Formula  Symmetry  System  Theory  Distance from O to its nearest atom (at the core, charge +1) [Å]  Löwdin charge of O (at the core, charge +1) [e]  Distance of its best site from the core's centre (charge +1) [Å]  Excess Voronoi volume of its best site in the clean core (charge +1) [%]
GaN  P6$_{3}$mc, #186  O substituting for N at an undissociated basal screw dislocation, Burgers vector 1/3⟨11-20⟩, line along ⟨11-20⟩, core structure: shuffle set, in the middle of a six-membered ring, one defect per 12.7 Å of line  r2SCAN  1.86  -0.70  1.7  2.6